Calculated properties

harmonic transition-state theory on optB88-vdW//rev-vdW-DF2 predicts that *HCN → *CH + *N on Ir(111) predosed with carbon to 3.9 atoms nm⁻² (1.03 nm² cell) (remark: the same calculation in rev-vdW-DF2 missed its lab check on clean surfaces' barriers; the barrier may be too high, as the path starts above the reactants' lowest state; the layer rearranges into a higher form than its reference, and a lower one may exist; the search may have missed a lower arrangement of the layer) has a log10(k<sub>1</sub>/s⁻¹), forward step, T = 200 °C of -5.2, a log10(k<sub>1</sub>/s⁻¹), forward step, T = 300 °C of -2.3, a log10(k<sub>1</sub>/s⁻¹), forward step, T = 400 °C of -0.2, a log10 of the reverse rate constant in s⁻¹ at 300 °C, per site at unit coverages of -2.0 and a log₁₀ of the reaction probability per gas-surface collision at 300 °C, without blocking by the layer of -9.6.
r2SCAN-D4//ωB97X-D3(BJ) predicts that the gas-phase dissociative electron attachment e⁻ + Ti(NEt2)2 → Ti(NEt2)⁻ + NEt2 (remark: not checked against measurements) has a reaction threshold energy from thermochemistry at 0 K of 3.01 eV.
r2SCAN gives C<sub>O</sub>–Sn<sub>Hf</sub> in m-HfO<sub>2</sub> (charge +4, at a 3-fold site of O, C1 symmetry, local vibrational mode: the 2nd highest of 3) (remark: its lab check passed, but had no case like this) a change in harmonic wavenumber when the defect's carbon-12 atom is replaced by carbon-13 of -38.0 1/cm.
r2SCAN gives interstitial Ar in diamond-cubic Ge (Fd-3m) (in the lowest form on its migration path) (remark: this method missed its lab check) an isotropic elastic dipole in charge state 0 (positive for lattice expansion) of 13.6 eV.
r2SCAN-D4//PBE0-D3(BJ) gives the gas-phase reaction Mg(iPr)2 → MgH(iPr) + propene (remark: not checked against measurements) a ΔH‡_298K for a single step of 109.2 kJ mol⁻¹.
LDA gives perovskite SrHfO<sub>3</sub>:Ta,N (1 Ta_Hf + 1 N_O per 8 f.u.) (lowest arrangement found, stress-free, space group P1, pseudocubic axes a ≤ b ≤ c) (remark: not checked against measurements) a unit-cell edge length a of 4.016 Å, a cell parameter along the b axis of 4.025 Å, a c-axis length of 4.053 Å, a formula-unit volume of 65.51 Å³, a mean metal–anion–metal bridging angle between octahedra of 156.4 ° and a greatest deviation of any interaxial angle from 90° of 0.3 °.
ωB97X-D3(BJ) gives gaseous AuMe(PF3)⁺ (doublet, cation of: methyl(trifluorophosphine)gold) a zero-point vibrational energy of 1.205 eV.
RPBE//rev-vdW-DF2 gives the surface reaction PH<sub>2</sub>_ads → PH_ads + H_ads on NiAl(110), Al/Ni termination an activation barrier relative to the adsorbed reactant of 0.33 eV.
r2SCAN with half a core hole gives an O atom (neighbours Ga at 1.88 Å (which has 4 O), Ga at 2.03 Å (5 O), In at 2.22 Å (5 O), In at 2.27 Å (5 O)) in low-density a-InGaZnO<sub>4</sub> (ρ = 4.75 g/cm³) (defect-free, quenched sample 3, 1 eV broadening, energy scale calibrated to ZnO's measured peak) (remark: such values missed their lab check; a learned potential made the glass) an O K-edge XAS peak position (5th of 5 peaks) of 543.7 eV.
ωB97X-D3(BJ) predicts that the transition state of the gas-phase reaction Ru(EtCp)(dmpd) + Si(NH2)4 → Ru(NHSi(NH2)3)(dmpd) + EtCpH (singlet path; second reactant: a molecular model of an amino group; surface modeled: silicon nitride; EtCpH: 1-ethylcyclopentadiene, dmpd: 2,4-dimethylpentadienyl) (remark: another of the model's groups binds in the highest saddle, which may lie too low) has a length of the Ru-C bond being cleaved of 2.44 Å, a Mayer bond index of the breaking Ru···C bond of 0.78, a length of the H-N bond being cleaved of 1.41 Å, a Mayer bond index of the breaking H···N bond of 0.29, a r(Ru–N) for the bond being formed of 2.14 Å and a BO_Mayer(Ru–N) of the forming bond of 0.47.
RPBE + dilute-defect thermodynamics predicts that interstitial Al in Ni5Al3 (Cmmm) (Al-Ni dumbbell on Ni's site, oriented about ⟨100⟩, with the a axis shorter than b) (remark: not checked against measurements) has an Arrhenius formation energy at 300 °C at exact stoichiometry of 4.05 eV, an apparent defect formation energy at 300 °C, 0.2 at.% excess Al of 3.80 eV and an apparent defect formation energy at 300 °C, 0.2 at.% excess Ni of 4.31 eV.
optB88-vdW//r2SCAN+rVV10 predicts that the reaction AcOH → C2H3O2* + H* (AcOH = acetic acid) on AlN(0001), with NH2 on three in four of the top Al atoms and NH3 on the rest (1.00 nm² cell) (remark: not checked against measurements; the polar slab has an unscreened field) has a reaction energy with the products still adsorbed, referenced to the separated reactants of -0.84 eV.
RPBE on rescaled rev-vdW-DF2 geometries predicts that one tungsten atom incorporated on the silicon sublattice in the outermost plane of the silicon-terminated (10-12) face of TaSi<sub>2</sub> (remark: the same calculation in rev-vdW-DF2 missed its lab check on pure metals) has a substitution energy of W for Si relative to bulk W and bulk Si of 2.93 eV and an energy of the impurity at this site relative to the same kind of site 4.2 Å deep (negative means more stable here) of 0.66 eV.
HSE06-D3(BJ) on r2SCAN+rVV10 geometries gives 1L-MoSe<sub>2</sub>/1L-WSe<sub>2</sub>/1L-MoSe<sub>2</sub> (AbA CaC AcA from the bottom) (sites lettered from the bottom, anions in capitals, strained to a common lattice) (remark: not checked against measurements) a potential step (top vacuum minus bottom vacuum) of 45.8 mV and an out-of-plane 2D polarisation (positive upwards) of 0.406 pC/m.
scalar-relativistic CCSD(T) gives the C–Sr pair (neutral atoms, isolated) (lowest electronic state found, relative to the separate atoms) (remark: not checked against measurements) an interaction energy at a separation of 0.125 Å of 10663.9 eV, an interaction energy at a separation of 0.15 Å of 7689.2 eV, an interaction energy at a separation of 0.2 Å of 4459.0 eV, an interaction energy at a separation of 0.25 Å of 2889.6 eV, an interaction energy at a separation of 0.3 Å of 1963.2 eV and an interaction energy at a separation of 0.35 Å of 1352.2 eV.
ωB97M-V//ωB97X-D3(BJ) predicts that the product complex of the gas-phase protolysis Al(CH3CH(CH3)O)(CH3)2 + HCl → Al(CH3)2Cl + CH3CH(CH3)OH (singlet) (remark: not checked against measurements) has an enthalpy minus the summed enthalpies of the isolated reactants, all at 298 K of -131.1 kJ mol⁻¹.
ωB97M-V/C-PCM//B3LYP-D4 gives Si nitride Si-N bond cleavage by F⁻ (Si(OH)<sub>3</sub>-N(SiH<sub>3</sub>)<sub>2</sub> cluster, water as solvent) (3 further explicit waters, etchant at 1 mol/L, associative path) (remark: this method missed its lab check) a G<sub>rel</sub> of the reactant complex (RC) at 25 °C, with the infinitely separated reactants set to zero of 2.6 kJ mol⁻¹, a Gibbs energy of activation Δ‡G for TS1 measured from the isolated reactants (formation of the Si-F bond, 25 °C) of 38.1 kJ mol⁻¹, a free energy of intermediate 1 (adduct) at 25 °C with respect to the separated reactants of 20.5 kJ mol⁻¹, a free energy of the hydrogen-transfer transition state TS2 with respect to the isolated reactants at 25 °C of 73.2 kJ mol⁻¹, a G(INT2, adduct) − G(separated reactants) at 25 °C of 73.8 kJ mol⁻¹ and a Gibbs free energy of the product complex relative to the separated reactants at 25 °C of 2.5 kJ mol⁻¹.
transition-state theory on CCSD(T)//PBE0-D3(BJ) gives the gas-phase reaction B(OEt)3 + H2O → B(OH)(OEt)2 + EtOH (remark: not checked against measurements; the barrier from the reactants' complex may be much higher) a decadic logarithm of the rate per molecule (s⁻¹) at T = 200 °C with 100 Pa of the co-reactant of -8.6, a decadic logarithm of the rate per molecule (s⁻¹) at T = 300 °C with 100 Pa of the co-reactant of -6.7 and a decadic logarithm of the rate per molecule (s⁻¹) at T = 400 °C with 100 Pa of the co-reactant of -5.4.
PBEsol + defect scattering theory predicts that interstitial Cl in CuAl (C2/m) (cell with β = 125°) (remark: not checked against measurements; a host atom left its site as it relaxed) has a direction-averaged residual resistivity per atomic percent in the dilute limit of 20.2 μΩ cm per at.%.
r2SCAN+rVV10//rev-vdW-DF2 predicts that Al(iPr-amd)Cl adsorbed on Al/Co-terminated CoAl(110) (iPr-amd: N,N'-diisopropylacetamidinate) (remark: the same calculation in rev-vdW-DF2 missed its lab check; the program warned about an electronic state; the slab's lower magnetic state isn't used) has an E<sub>form</sub> (ref. Al(s), CH<sub>4</sub>(g), NH<sub>3</sub>(g), HCl(g), H<sub>2</sub>(g)) of 2.85 eV.
harmonic transition-state theory on RPBE//rev-vdW-DF2 gives the H-elimination step cyclo[C(CH<sub>2</sub>CH<sub>3</sub>)CH<sub>2</sub>CH<sub>2</sub>CH<sub>2</sub>CHCH]* → cyclo[C(CH<sub>2</sub>CH<sub>3</sub>)CH<sub>2</sub>CH<sub>2</sub>CHCHCH]* + H* on an Mo(321) slab a log10(k<sub>1</sub>/s⁻¹), forward step, T = 200 °C of 4.3, a log10(k<sub>1</sub>/s⁻¹), forward step, T = 300 °C of 5.8, a log10(k<sub>1</sub>/s⁻¹), forward step, T = 400 °C of 6.9 and a log10 of the reverse rate constant in s⁻¹ at 300 °C, per site at unit coverages of 3.4.
HSE06 gives interstitial F in ferroelectric LiTaO3 (R3c) (with the pure elements as reservoirs) (remark: a lower state may be missing; the guest may have taken a host atom's site; not checked against measurements) a defect formation energy at the valence band maximum (q = +3) of -5.41 eV, a defect formation energy at the valence band maximum (q = +2) of -4.00 eV and a defect formation energy at the valence band maximum (q = +1) of -2.44 eV.
ωB97M-V//ωB97X-D3(BJ) predicts that the gas-phase dissociative electron attachment e⁻ + In(vinyl)3 → In(vinyl)2 + C2H3⁻ (remark: not checked against measurements) has a reaction threshold energy from thermochemistry at 0 K of 2.42 eV.
rev-vdW-DF2 gives SiCl<sub>4</sub> at bare θ-TaN(0001) with Ta termination (coverage 1.12 per nm², reacted: split into SiCl (on Ta) and 3 × Cl (on Ta), 3 Si-Cl bonds opened) (remark: the same calculation in r2SCAN+rVV10 missed its lab check; the surface is metastable, as it has a lower form; other products may be lower) a reactive adsorption energy E<sub>ads</sub> vs. gas-phase adsorbate (more negative = stronger binding) of -7.02 eV.
PBE0-D3(BJ)//ωB97X-D3(BJ) gives the gas-phase ion-pair formation e⁻ + B(NMe2) → B⁺ + NMe2⁻ + e⁻ (remark: not checked against measurements) a reaction threshold energy from thermochemistry at 0 K of 13.35 eV.
RPBE//rev-vdW-DF2 gives dissociation of adsorbed NH<sub>3</sub> into NH<sub>2</sub>* and H* on Al-terminated Al<sub>3</sub>Ti(110) an activation barrier relative to the adsorbed reactant of 1.33 eV and a transition-state energy relative to the gas-phase reactant of 0.81 eV.
transition-state theory on rev-vdW-DF2//r2SCAN+rVV10 predicts that the reaction HfCp(NMe2)3 → C11H22HfN3* + H* (by C-H scission; HfCp(NMe2)3 = (cyclopentadienyl)tris(dimethylamido)hafnium) at a full inhibitor layer of butyl(dimethylamino)dimethylsilane (bound by SiMe2(nBu)(NMe2) → SiC8H20N* + ½ H2; 2.0 per nm²), less one molecule per cell, on bare W(110) (1.48 nm² cell, gas at 10 Pa) (remark: not checked against measurements; from a constrained structure, not a true saddle; the top may be a constrained point on the way into the layer; with estimated vibrations) has an Arrhenius activation energy of the surface reaction starting from the adsorbed state at 250 °C of 0.31 eV, a decadic logarithm of the rate coefficient in s⁻¹ for reaction out of the adsorbed state at 250 °C of 9.1, a lg(k<sub>rev</sub>/s⁻¹), T = 250 °C of 2.3 and a base-10 logarithm of the reactive sticking coefficient, 250 °C of -3.9.
r2SCAN+rVV10 gives one Cl atom on free-standing monolayer h-BN with a single B vacancy (at the transition state for passing through) a M<sub>tot</sub> (spin) of 0.00 μB.
DD-RSH-CAM predicts that Ce<sub>Si</sub> in Si (remark: not converged with the cell's size; less sure for a partly filled d or f shell; a charge may not be stable; not checked against measurements) has a donor level (1+/0) above E<sub>v</sub> of 0.58 eV, a donor level (1+/0) below E<sub>c</sub> of 0.51 eV, an acceptor level (0/1-) above E<sub>v</sub> of 0.70 eV and an acceptor level (0/1-) below E<sub>c</sub> of 0.39 eV.
transition-state theory on r2SCAN+rVV10 (no better than guessing on published processes) predicts that the initial uptake of HfCl4 after the inhibitor C6H6 (100 Pa; a layer with a one-molecule gap in each cell wherever it stays) on clean Ru(0001) vs. amorphous HfO<sub>2</sub> with 6.7 OH/nm² (precursor at 10 Pa) (remark: this method missed its lab check on sticking probabilities; first steps on ideal surfaces, not a film's selectivity; one patch of a glass that a learned potential made; this approach missed its lab check on selectivity; uptake on HfO2 may be too high; uptake on Ru(0001) may be too high) has a decadic logarithm of the uptake rate ratio r(Ru(0001))/r(HfO<sub>2</sub>) at 150 °C of 0.0 and a decadic logarithm of the uptake rate ratio r(Ru(0001))/r(HfO<sub>2</sub>) at 250 °C of 0.0.
ωB97M-V//ωB97X-D3(BJ) gives the gas-phase dissociation MeCHO → CH2CHO + H (parent molecule: acetaldehyde) (remark: not checked against measurements) a D_0 of 4.03 eV.
r2SCAN with HSE06 band edges gives C<sub>Ga</sub> in GaAs (gallium arsenide) (remark: this method missed its lab check on levels) a ZPL energy for hole capture by the 0 charge state of 0.91 eV, a structural relaxation energy after a defect of charge 0 captures a hole of 0.13 eV, a mean phonon energy of the q → q + 1 hole-capture transition with q = 0 of 25 meV, a Huang–Rhys factor (lower bound) for hole capture in the 0 charge state of 5.3, a classical hole capture barrier (q = 0) of 1.13 eV and an emission FWHM at 300 K for hole capture in charge state 0 of 0.20 eV.